Calculated properties

| compound | case | theory | remark | shortest Ta–N bond length [angstrom] | largest bond length d(Ta–N) [angstrom] | Ta–C bond length to the adsorbate [angstrom] |
|---|---|---|---|---|---|---|
| TaN(100) (cubic, clean, distorted) | surface Ta atom (bonded to 5 N, and to C of the adsorbate; 0.5 Å below the adsorbate-free surface's top heavy atom; one of 2 alike) beside intact adsorbed Ru(EtCp)2, adsorbate coverage of 0.65 per nm² | r²SCAN+rVV10 | the thin slab distorts; the surface is metastable, as it has a lower form; a lower magnetic state wasn't used; partly dissociated, with a bond stretched by over 18%; a bond of the surface opens | 2.16 | 2.30 | 2.27 |